[r²SCAN shifted to the HSE06 gap] Na2CaCeF8 (space group I-4m2): refractive index at long wavelengths = 1.54, electronic permittivity = 2.36, refractive index at 589 nm = 1.56, birefringence at long wavelengths = 0.009, birefringence at 589 nm = 0.010, Abbe number = 34
[r²SCAN+U] CaCoO5Te (space group C2/c, monoclinic): log moment slope with log volume = 0.02, hydrostatic bulk modulus = 63.5 GPa
[r2SCAN] Ag4Ca5Sn (space group P4/mmm, tetragonal): nearest neighbours (Ca–Ag) = 3.18 Å, nearest neighbours (Ca–Sn) = 3.31 Å
[HSE06] RaCuCmO2(BO3) (space group P4bm): calculated least direct gap = 3.24 eV
[r²SCAN with spin–orbit coupling] CsRbBi2O4 (space group C2): valence spin splitting = 0.00 meV, conduction spin splitting = 24 meV
[r2SCAN] AuBi2Ni (space group P-3m1, trigonal): bulk modulus = 89 GPa
[r2SCAN] BNi2Rh4Sn2 (space group I4/mmm, tetragonal): absorption of a small sphere in water (400 to 700 nm) = 17 μm²/μm³, absorption of a small sphere in water (700 to 1350 nm) = 3.3 μm²/μm³
[r²SCAN+rVV10] (NH4)2Cu(PO3F)2·2H2O (space group C2/m, monoclinic): electron density of states mass = 18 m_e, effective density of conduction states at 300 K = 2e+21 per cm³, distance to the next conduction band of its spin = 2.66 eV, hole mass = 20 m_e, hole density of states mass = 14 m_e, effective density of valence states at 300 K = 1.3e+21 per cm³
[r2SCAN] AlCu3Y2 (space group P63/mmc, hexagonal): electrons per atom (filled shells, Y 4d) = 2.3, band centre from the Fermi level (filled shells, Y 4d) = -2.17 eV, electrons per atom (filled shells, Cu 3d) = 9.7, band centre from the Fermi level (filled shells, Cu 3d) = -3.22 eV, electrons per atom (filled shells, Al 3p) = 2.8, band centre from the Fermi level (filled shells, Al 3p) = -2.53 eV
[r²SCAN+rVV10] C9H8O4S (space group P-1, triclinic): electron mass (along a) = 1.3 m_e, electron mass (at 10° from c) = 8.6 m_e
[r²SCAN+U] GeLiMnO4 (space group Imma, orthorhombic): magnetic moment = 0.00 μB per atom
[r2SCAN] Pt4SnSr2Zn3 (space group P-4m2, tetragonal): mean Bader basin volume (Sr) = 18.1 Å³, mean Bader basin volume (Pt) = 26.0 Å³, mean Bader basin volume (Zn) = 14.2 Å³, mean Bader basin volume (Sn) = 20.1 Å³